DFT results

Sr2TaNbO7 (Cm) was studied in TPSS (remark: doubtful: it includes the strain energy of another functional's geometry), where its ΔE_mix vs. C2/m Sr2Nb2O7 and C2/m Sr2Ta2O7 equals 0.064 meV atom⁻¹.